trigonal Ru3Nb2Ti (space group P-3m1, trigonal), (10-10) surface, 15.2 Å film | DFT (r2SCAN) | mean distance to the nearest neighbour 2.576 Å | shortest distance between two atoms 2.484 Å
orthorhombic BiIn2Te (space group Cmcm, orthorhombic), (001) surface, 15.3 Å film | DFT (r2SCAN) | mean distance to the nearest neighbour 2.964 Å | distance between the film's outermost nuclei 12.76 Å | shortest distance between two atoms 2.906 Å
orthorhombic Pd5V (space group Cmmm, orthorhombic), (100) surface, 7.7 Å film | DFT (r2SCAN) | mean distance to the nearest neighbour 2.615 Å | distance between the film's outermost nuclei 5.838 Å | shortest distance between two atoms 2.560 Å
orthorhombic Mg2SiO4 (space group Fddd, orthorhombic), (010) surface, 7.0 Å film | hybrid DFT (HSE06) | mean distance to the nearest neighbour 1.740 Å | distance between the film's outermost nuclei 6.446 Å | shortest distance between two atoms 1.609 Å
Zn2Ti3O, (001)-cut slab, about 8 Å thick (on the ordered crystal's own axes), with Cr for the outermost Ti | DFT-PBEsol | mean distance to the nearest neighbour 2.176 Å | height between the outermost atoms 7.356 Å | distance from a replaced site to the nearest atom of the rest of the film 2.035 Å
Fe3Al2Si (space group P63/mmc), (10-10) surface, 4.1 Å film | DFT (r2SCAN) | mean distance to the nearest neighbour 2.431 Å | distance between the film's outermost nuclei 2.692 Å | shortest distance between two atoms 2.292 Å
Ag4CuIn (space group P4/mmm), (110) surface, 6.3 Å film | DFT (r2SCAN) | mean distance to the nearest neighbour 2.725 Å | distance between the film's outermost nuclei 4.966 Å | shortest distance between two atoms 2.565 Å
monoclinic Pt2GeSi2 (space group P2_1/m, monoclinic), (010) surface, 5.4 Å film | DFT-PBEsol | mean distance to the nearest neighbour 2.356 Å | distance between the film's outermost nuclei 3.682 Å | shortest distance between two atoms 2.325 Å
tetragonal Al5FeRu4 (space group P4/mmm, tetragonal), (110) surface, 6.3 Å film | DFT-PBEsol | mean distance to the nearest neighbour 2.512 Å | distance between the film's outermost nuclei 4.236 Å | shortest distance between two atoms 2.409 Å
orthorhombic LaSrSi3 (space group Cmcm, orthorhombic), (001) surface, 14.1 Å film | DFT (r2SCAN) | mean distance to the nearest neighbour 2.698 Å | distance between the film's outermost nuclei 12.68 Å | shortest distance between two atoms 2.328 Å
Li8Pb3 (space group C2/m), (110) surface, 4.0 Å film | DFT (r2SCAN) | mean distance to the nearest neighbour 2.825 Å | distance between the film's outermost nuclei 3.837 Å | shortest distance between two atoms 2.658 Å
rhombohedral AlZn2AgSc4 (space group R-3m, rhombohedral), (10-10) surface, 6.8 Å film | DFT (r2SCAN) | mean distance to the nearest neighbour 2.809 Å | distance between the film's outermost nuclei 5.433 Å | shortest distance between two atoms 2.702 Å
tetragonal Sn2InPdBa (space group I4mm, tetragonal), (100) surface, 9.7 Å film | DFT (r2SCAN) | mean distance to the nearest neighbour 2.859 Å | distance between the film's outermost nuclei 7.586 Å | shortest distance between two atoms 2.603 Å
tetragonal CrBaO4 (space group I4_1/amd, tetragonal), (100) surface, 7.8 Å film | hybrid DFT (HSE06) | mean distance to the nearest neighbour 1.807 Å | distance between the film's outermost nuclei 6.468 Å | shortest distance between two atoms 1.602 Å
monoclinic MoMg3N4 (space group C2/m, monoclinic), (110) surface, 11.2 Å film | hybrid DFT (HSE06) | mean distance to the nearest neighbour 1.912 Å | distance between the film's outermost nuclei 9.776 Å | shortest distance between two atoms 1.788 Å
tetragonal Ru4WTa5 (space group P4/mmm, tetragonal), (110) surface, 4.5 Å film | DFT (r2SCAN) | mean distance to the nearest neighbour 2.557 Å | distance between the film's outermost nuclei 2.174 Å | shortest distance between two atoms 2.515 Å